First-principles data

According to SevenNet-l3i5 (machine-learned potential), Ta3W3C2N (P3) has an elastic constant C44 of 100.1 GPa, a νH of 0.358, a longitudinal sound velocity vl (polycrystalline) of 4.673 km s⁻¹, a transverse elastic wave velocity in the polycrystal of 2.198 km s⁻¹ and a Debye temperature ΘD from the average sound velocity of 312.5 K.
According to SevenNet-l3i5 (machine-learned potential), Ba₂ZrSnO₆ (#123) has an elastic constant C44 of 84.89 GPa, a νH of 0.249, a longitudinal sound velocity vl (polycrystalline) of 6.432 km s⁻¹, a transverse elastic wave velocity in the polycrystal of 3.719 km s⁻¹ and a Debye temperature ΘD from the average sound velocity of 498.1 K.